Simulation summary

According to r2SCAN, Pt₃Ir₂P₁₀ (P2₁/c, #14) has a D_calc of 9.17 g/cc, an energy relative to competing phases of 13 meV per atom and a crystal binding energy relative to isolated atoms of 5.14 eV per atom.

At the rev-vdW-DF2 level, W₂Sr₃O₃N₄ (Fmm2, #42) shows a volume per atom of 13.9 A^3/atom.

According to r2SCAN, intrinsic part, bands filled at 300 K, BiTlSb (Imm2, #44) has a spin Hall conductivity (r2SCAN) of 255 ħ/e S/cm and a σ_SH (r2SCAN, spin ∥ spin current) of 201 ħ/e S/cm.

According to HSE06 with spin-orbit coupling, Cs₄Ba₃BiC₄O₁₂SeF₃ (Pm, #6) has a HSE06+SOC band gap of 0.49 eV, a HSE06 spin-splitting energy ΔE at the VBM of 220 meV, a linear-in-k spin-splitting parameter of the valence band edge from HSE06 of 4.53 eV Å, a Rashba-like share of the spin pattern at the top of the valence band (HSE06 hybrid functional) of 49 %, a HSE06 share of the spin texture along one axis near the VBM of 100 % and an overall uniaxial spin fraction at the valence band maximum in HSE06 of 100 %.

At the r2SCAN+rVV10, from the optical spectrum level, Ti₂Zr₂LaSrBa₂N₈ (P4mm, #99) shows a plasma frequency of the conduction electrons of 2.44 eV.

According to r2SCAN, Nb₃AlO₆ (P6₃22, #182) has a theoretical minimum direct band gap of 1.76 eV.

According to r2SCAN+rVV10, CuPd3O4 (Pmna) has an average sound velocity v_m of 2.41 km s⁻¹, a highest acoustic velocity v_max over all propagation directions of 6.97 km s⁻¹, a min. single-crystal sound speed (all directions) of 1.41 km s⁻¹, a characteristic acoustic impedance of the polycrystalline material of 42.8 MRayl and an amorphous limit of the lattice thermal conductivity at room temperature from the Cahill model of 0.93 W/m-K.

At the r2SCAN level, Mg3Ga2B10 (P6/mmm) shows a D_calc of 3.80 g/cc, an energy relative to competing phases of 199 meV per atom, a crystal binding energy relative to isolated atoms of 4.81 eV per atom and a N(E_F) of 0.16 per eV per atom.

According to r2SCAN, 2H-CuAlO2 (P63/mmc) has a fully quasi-harmonic mean linear thermal expansivity at room temperature computed with r2SCAN of 6.5 ppm/K, a degree of cancellation of the positive thermal expansivity contribution by negative-γ phonon modes at room temperature (r2SCAN meta-GGA) of 2 %, a min. directional CLTE (r2SCAN, 300 K) of 2.1 ppm/K and a maximum directional CTE α_max (r2SCAN, 300 K) of 8.4 ppm/K. In the lab, CuAlO2 (delafossite, R-3m) shows a linear thermal expansion coefficient of 4.1 10⁻⁶/K (along c, 298 to 1273 K).

According to HSE06 with spin-orbit coupling where it matters, at 300 K, CdIn3AsSe4 (P1) has an n-type DOS effective mass m_d* at the HSE06 level of 0.13 m_e.

At the the Bethe-Salpeter equation for an X-ray absorption spectrum (on r2SCAN's bands) level, nitrosonium hexafluorophosphate ((NO)(PF₆)) (P1, #1) shows a BSE absorption cross-section at the first N K-edge peak of 17.22 Mb.

At the Boltzmann equation in PET-MAD, on a structure that the potential relaxed and DFT didn't level, ordered LiTa₀.₅Nb₀.₅O₂ (P6̄m2, #187) (temperature: 300) shows an off-diagonal share of the lattice thermal conductivity at room temperature in an MLIP-based BTE calculation of 1.00 %, a 4ph share of the total scattering rate of heat-carrying phonons at room temperature (phonon BTE with an ML potential) of 11.0 %, a mean free path above which phonons carry half of the heat at room temperature (Boltzmann transport, machine-learned potential) of 21.2 nm, a κ_lat (a axis, 300 K, MLIP-BTE) of 20.09 W/m-K, a bb component of the lattice thermal conductivity tensor at room temperature (BTE with MLIP force constants) of 20.09 W/m-K and a lattice thermal conductivity along [001] at room temperature obtained by solving the BTE with MLIP force constants of 4.40 W/m-K.